Calculated properties

## chalcopyrite AgInTe$_{2}$(001)/cubic InSb(100) stack, coincidence cell 2
r²SCAN+rVV10 results
remark: not checked against measurements
ΔE$_{v}$ (AgInTe$_{2}$ relative to InSb): -0.02 eV
ΔE$_{c}$ (AgInTe$_{2}$ relative to InSb): 0.49 eV

## F-43m ZnS(110) on I-42d CuGaSe2(110)
hybrid DFT (HSE06) results
ΔE$_{v}$ (ZnS relative to CuGaSe$_{2}$): -1.32 eV